At the r2SCAN level, an As dangling bond backed by one As atom, one Ga atom and one In atom near the Al2O3 interface with the As-terminated (001) face of In0.5Ga0.5As (1.3 Å into the In0.5Ga0.5As from interface 1, the upper As-terminated (001) face of In0.5Ga0.5As against Al2O3, total charge 0, reaction: As• + H2O → As-OH + H) (remark: one path at one site in one model; the released atom ends up bonded, not free; an end point may not be fully relaxed; more than one step, with one saddle converged; the path dips below its start; not checked against measurements) shows a forward barrier of 1.77 eV.